methylated amorphous SiO2 (a model of SiOCH), with 2.8 Si-CH3 and 1.4 OH per nm², reaction O-H* + RuCpEt(CO)2 → O-RuEt(CO)2* + CpH (RuCpEt(CO)2 = dicarbonyl(cyclopentadienyl)(ethyl)ruthenium), 1.45 nm² cell, gas at 10 Pa by transition-state theory on rev-vdW-DF2//r2SCAN+rVV10 (remark: not checked against measurements; one patch of a glass that a learned potential made; the slab may have a lower form) → Arrhenius activation energy of desorption of the gaseous product (250 °C) 0.79 eV, log10 of the rate constant of desorption of the gaseous product in s⁻¹ (250 °C) 9.9